DFT results

When Ba2 Ir1 Ni1 Zn6 in R3̄m (+2% uniaxial strain along [1-100]) is calculated with PET-OMat-S (machine-learned potential), the σ (uniaxial, tension positive) is 0.736 GPa.
We ran GGA-PBEsol on Cr1 Ge1 Mn1 V1 in F4̄3m (remark: doubtful) and found that its volume is 11.9 Å3/atom.
We ran r²SCAN on B6 Sb1 in R3̄m and found that its volume is 10.4 Å3/atom.
We ran MACE-MPA-0 (machine-learned potential) on Cu5 Si1 in P6̄2m and found that its Hill-averaged shear modulus GH is 46.29 GPa, its VRH Young's modulus is 125.5 GPa, its elastic stiffness coefficient c11 is 202.7 GPa, its elastic stiffness coefficient c12 is 127.7 GPa, its elastic stiffness coefficient c13 is 99.07 GPa and its elastic stiffness coefficient c33 is 246.8 GPa.
When Sr3Mg2Ag2Bi4 in P-3m1 is calculated with TASK (remark: doubtful: the gap is so narrow that the bands may be inverted), the electron effective mass m* is 0.02 m_e.
We ran GGA-PBEsol on Hf1 Lu2 O6 Sr1 in R3̄ (+2% biaxial strain in the (0001) plane) and found that its calculated band gap Eg is 3.67 eV.
When Ca2TeF2 in P-3m1 is calculated with r²SCAN (remark: doubtful), the hole effective mass (harmonic mean over directions) is 0.615 m_e.
We ran HSE06+D3(BJ) on C₄H₆I₂N₂Zn in Cmcm (at 2 GPa) and found that its calculated direct band gap is 4.853 eV.
We ran MACE-MPA-0 (machine-learned potential) on Cu2 O2 Sr1 in I4₁/amd and found that its volume is 15.1 Å3/atom.
We ran HSE06 on Ag2 Ba1 Se2 Sn1 Te2 in Fmm2 and found that its calculated direct band gap is 1.120 eV.
When Cu2 S3 Sn1 in P3̄m1 is calculated with PET-MAD-S 1.6 (machine-learned potential), the elastic stiffness coefficient c11 is 124.8 GPa, the elastic stiffness coefficient c12 is 74.44 GPa, the elastic stiffness coefficient c13 is 57.85 GPa, the elastic stiffness coefficient c33 is 131.7 GPa and the elastic stiffness coefficient c44 is 12.59 GPa.
We ran GGA-PBEsol on tetragonal CaTiO₃ in I4/mcm (+2.4% uniaxial strain along [100], other dimensions held) (remark: doubtful) and found that its electron effective mass m* is 0.91 m_e.